At the r2SCAN level, MgMn3SeSTe2 (Pm) (remark: not the ground state; doubtful) shows an electron band mass of 2.25 m_0.
According to HSE12s, GaNaTe2 (P-4m2) has a theoretical VBM–CBM gap of 1.1 eV.